Calculated properties

| formula | case | functional | remark | result |
|---|---|---|---|---|
| amorphous SiO2 with 4.1 OH per nm² | band of the O-H stretch of OH bonded to Si (2 modes per cell) at the reacting site before the step O-H* + SiCl4 → O-SiCl3* + HCl, 1.5 nm² cell | r2SCAN+rVV10 | not checked against measurements; one small patch, and a learned potential made the glass | infrared intensity (per cell, field normal to the surface) 65 km/mol |
| adsorbate-free Si(001)-(2x1) | band of the Si-Si stretch of SiH3 bonded to Si (mixed with the motion of the slab's own bonds; one mode per cell) at the reacting site after the step SiH4(g) → SiH3* + H* (at the two atoms of one dimer (bare Si and bare Si)), 2.4 nm² cell | GGA-PBEsol | not checked against measurements; the product may have lower forms; rough, from few k-points | infrared intensity (per cell, summed over both in-plane directions) 0.5 km/mol |